Simulation summary

diamond (C), substitutional iron dopant, charge +1, spin 1/2, about D2d symmetry, nucleus: C with 4 C at 1.54 Å, 3.56 Å from the atom with the most spin, mean of 4 alike
functional: r2SCAN on HSE06 geometries
remark: in a test radical the isotropic part was over 25% off the all-electron value
isotropic ¹³C hyperfine coupling a: 0.31 MHz
axial ¹³C hyperfine coupling b (A∥ = a + 2b): 0.49 MHz

4H-SiC [P63mc], interstitial Ir, 4H polytype, charge 0, spin 1/2, about C1 symmetry, nucleus: C with 3 Si at 1.77 to 2.08 Å and 1 Ir at 1.93 Å, with the most spin
functional: r2SCAN on HSE06 geometries
remark: in a test radical the isotropic part was over 25% off the all-electron value
isotropic ¹³C hyperfine coupling a: 72.9 MHz
axial ¹³C hyperfine coupling b (A∥ = a + 2b): 34.8 MHz